DFT results

Task: estimate the r²SCAN result for a N–Nb defect pair (N_i–Nb_Hf) in monoclinic HfO2 (P2_1/c, no. 14) (0 charge state, on the oxygen site with 3 hafnium neighbors between 2.04 and 2.14 Å) (remark: such values missed their lab check).
Answer: O 1s binding energy shift relative to defect-free bulk in the initial-state approximation (single atom 3.2 Å from the defect centre) -0.37 eV, O 1s binding energy shift relative to defect-free bulk in the initial-state approximation (single atom 3.3 Å from the defect centre) 0.00 eV, initial-state O 1s core-level binding-energy shift relative to the perfect crystal (single atom 3.4 Å from the defect center, lower value of the 2 inequivalent sites at that distance) -0.01 eV, O 1s BE shift vs. defect-free bulk in the initial-state approximation (single atom 3.4 Å from the defect centre, higher-valued of 2 environments at this distance) 0.14 eV, O 1s binding energy shift relative to defect-free bulk in the initial-state approximation (single atom 3.7 Å from the defect centre) 0.06 eV and O 1s binding energy shift relative to defect-free bulk in the initial-state approximation (single atom 4.8 Å from the defect centre) 0.14 eV